DFT results

At the LDA level, wurtzite-structure Al₀.₆₇Sc₀.₃₃N with 8.33% of its cation sites occupied by La ((0001) film, -2% biaxial strain, one Al₂₈Sc₁₆La₄N₄₈ SQS, single-domain) (remark: the same calculation in r2SCAN+rVV10 missed its lab check) shows an effective d33 of a film clamped by its substrate, along the film normal of 9.44 pm/V.

According to HSE06, an N dangling bond (backed by two Si) with added H near the interface of nitrided SiO2 on Si(110) (0.2 Å deep in Si, measured from interface 2) (remark: one site in one model) has a total spin magnetization in charge state 0 of 0.00 μB.

At the r2SCAN + spin-orbit coupling level, D023 Al₃Zr (#139) (D0₂₃ structure) (remark: not checked against measurements) shows a G/A (ballistic) across (001) of 0.291 ×10¹⁵ S/m², a G/A (ballistic) across (100) of 0.432 ×10¹⁵ S/m², a G/A (ballistic) across (110) of 0.429 ×10¹⁵ S/m², a G/A (ballistic) across (101) of 0.429 ×10¹⁵ S/m², a G/A (ballistic) across (111) of 0.426 ×10¹⁵ S/m² and an orientation-averaged ballistic conductance per unit area of 0.389 ×10¹⁵ S/m².

According to r²SCAN, the recoil ejection of SiF from the surface of Cl-passivated Si(100)-2×1 (one Cl on every dimer atom) after Cl-to-F exchange at an areal density of 3.4 nm⁻² (SiF recoiling as a unit along the outward normal, bound to the surface by 3 Si–Si bonds, its Si initially 1.93 Å below the uppermost atom, 1.18 nm² supercell at 0 K) (remark: on a coarse k-mesh that may miss the band edges) has a computed band gap Eg of the slab prior to recoil of 1.49 eV.

According to PBEsol on HSE06 geometries, a substitutional Mn impurity at the Hf site in monoclinic HfO₂ (#14) (charge state 0, total spin 3/2, approximate point group C1) has a net unpaired spin on all hafnium atoms combined of 0.04 electrons, a net unpaired spin on all manganese atoms combined of 2.80 electrons and a net unpaired spin on all oxygen atoms combined of 0.16 electrons.

According to r²SCAN, a Ga atom (bonded to 6 O at 1.87 to 2.28 Å) in amorphous In-Ga-Zn oxide (In:Ga:Zn = 1:4:1) (defect-free, quenched sample 2) (remark: such values missed their lab check; a learned potential made the glass; the sign means little, as η is near 1) has a C_Q(⁷¹Ga) of 14.1 MHz and a quadrupolar asymmetry parameter ηQ of 0.90.

At the r2SCAN+rVV10 level, the reaction SiMe2(nOct)(NMe2) → C12H28NSi* + H* (by C-H scission; SiMe2(nOct)(NMe2) = (dimethylamino)dimethyl(octyl)silane) on clean Ru(0001) (simulation cell cross-section 1.57 nm²) (remark: crowded by its periodic images) shows a dTS(C–H) of the bond cleaved in the reaction of 1.45 Å, a lower bound on the imaginary frequency along the reaction coordinate at the transition state of 884 cm^-1 and a ZPE correction to the transition-state energy, relative to the separated reactants of -0.25 eV.

At the ωB97M-V//ωB97X-D3(BJ) level, the loss of NCO from TaF₄(NCO) to give TaF₄ in the gas phase (remark: not checked against measurements) shows a BDE at 0 K of 4.55 eV.

At the r2SCAN+rVV10 level, a freestanding (111)-oriented ZrO₂ thin film 2 cation layers thick, cut from the ferroelectric orthorhombic Pca2_1 phase (P along c, adsorption of 1 OH⁻ on the P+ surface and 1 H⁺ on the P− surface per 46 Å²) (remark: not checked against measurements) shows an average M–OH distance for OH bridging 2 metal centers on the P− side of 2.21 Å and an average Bader charge of OH coordinated to 2 cations on the negatively polarized surface of -0.71 e.

At the scalar-relativistic CCSD(T) level, the Rb–In pair (neutral atoms, isolated) (collision: head-on, energy: CM frame, electronic state: lowest found) (remark: not checked against measurements) shows a classical turning point at 1000 eV of 0.683 Å and a classical turning point at 3000 eV of 0.480 Å.

At the transition-state theory on ωB97M-V//r2SCAN+rVV10 level, the reaction N-H* + HfCp(NMe2)3 → N-Hf(C5H5)(NMe2)2* + HNMe2 (HfCp(NMe2)3 = (cyclopentadienyl)tris(dimethylamido)hafnium) at a full inhibitor layer of methanesulfonic acid (bound by MeSO3H + NH2* → CH3SO3* + NH3; 3.4 per nm²) on amorphous Si₃N₄ with 4.3×10¹⁴ cm⁻² NH₂ and 4.3×10¹⁴ cm⁻² NH (1.16 nm² periodic slab, gas held at 10 Pa) (remark: not checked against measurements; a spectator ligand has slipped on or left its metal; from a constrained structure, not a true saddle; its edge-sharing tetrahedra may be unusually reactive; one patch of a glass that a learned potential made; the slab has a lower form; with estimated vibrations) shows an Arrhenius activation energy at 250 °C, relative to the adsorbed state of 2.32 eV, a decadic logarithm of the rate coefficient in s⁻¹ for reaction out of the adsorbed state at 250 °C of -11.4, a log10(k_rev/s⁻¹) at 250 °C of 11.9 and a log10 of the reaction probability per surface collision at 250 °C of -22.7.

According to B2GP-PLYP-D3(BJ)//ωB97X-D3(BJ), the gas-phase dissociative electron attachment e⁻ + (CH2SiH2)3 → C3H11Si3 (SMILES [CH]1[SiH2]C[SiH2]C[SiH2]1) + H⁻ (parent molecule: 1,3,5-trisilacyclohexane) (remark: not checked against measurements) has a thermodynamic threshold energy at 0 K of 3.61 eV.